First-principles data

HgSiTe3 in C2/m | r2SCAN+rVV10 | mean Bader atomic volume of mercury 29.0 Å3 | mean Bader atomic volume of silicon 15.9 Å3 | mean Bader atomic volume of tellurium 40.3 Å3
CsH3P2O6 in P-1 | r2SCAN | effective mass of holes in a direction inclined at 11° to [011] 9.5 mₑ | valence-band hole effective mass at an angle of 11° to the reciprocal axis a* 44 mₑ
MnPt4Zn3 in I4/mmm | r2SCAN | rigidity modulus 71.8 GPa | modulus of elasticity 191 GPa | Poisson coefficient 0.33 | volumetric mass density 14.9 g cm⁻³ | bulk modulus under hydrostatic loading 190 GPa | A^U 0.73
Cu2Sr2SbAs in P-6m2 | r2SCAN | stiffness coefficient c11 135 GPa | stiffness coefficient c12 38.4 GPa | stiffness coefficient c13 27.9 GPa | stiffness coefficient c33 81.5 GPa | stiffness coefficient c44 34.5 GPa
CoRh5Ir2 in I4/mmm | r2SCAN | N(EF) 1.01 per eV per atom
ZnRuFeNb in I-4m2 | r2SCAN | mean Bader atomic volume of niobium 13.6 Å3 | mean Bader atomic volume of iron 12.8 Å3 | mean Bader atomic volume of ruthenium 18.1 Å3 | mean Bader atomic volume of zinc 12.2 Å3
Bi3Se2S2Cl in C2/m | r2SCAN+rVV10 | density of states effective mass for electrons 0.19 mₑ | 300 K effective density of conduction-band states NC 2.1e+18 cm⁻³ | energy separation to the next conduction band 0.81 eV | hole eff. mass 0.33 mₑ | hole DOS effective mass 0.91 mₑ | hole effective density of states (Nv) at room temperature 2.2e+19 cm⁻³
NpNaCs2F6 in Fm-3m, 237Np Mössbauer spectrum | r2SCAN | isomeric shift of Np referred to NpAl2 34 mm/s
C18H8F16I2N4 in P-1 | r2SCAN+rVV10 | mean Bader atomic volume of carbon 7.6 Å3 | mean Bader atomic volume of hydrogen 6.4 Å3 | mean Bader atomic volume of nitrogen 14.2 Å3 | mean Bader atomic volume of iodine 44.0 Å3 | mean Bader atomic volume of fluorine 14.1 Å3
FeN2F2 in C2/m | r2SCAN+rVV10 | net spin moment 0.00 μB per atom
Nd2Zn5Pb in Cmcm | r2SCAN | smallest zinc–zinc separation d_min 2.52 Å | minimum Zn–Pb interatomic distance 2.71 Å | minimum Nd–Zn interatomic distance 3.09 Å
CuNi in P-6m2 | r2SCAN | d ln M/d ln V 2.66 | bulk modulus under hydrostatic loading 191 GPa